When Li2BeGeSe4 (I-4) is calculated with r²SCAN, the Ge 4s orbital occupancy per atom is 1.3, the occupied Ge 4s band centre relative to the VBM is -9.03 eV, the Ge 4p orbital occupancy per atom is 2.2, the Se 4p orbital occupancy per atom is 4.6 and the occupied Se 4p band centre relative to the VBM is -1.93 eV. We ran r2SCAN+rVV10 on AlMg2NaTe4 (Pmn21, No. 31) and found that its distance between the nearest aluminum and tellurium atoms is 2.61 Å, its distance between the nearest magnesium and tellurium atoms is 2.79 Å and its distance between the nearest sodium and tellurium atoms is 3.02 Å.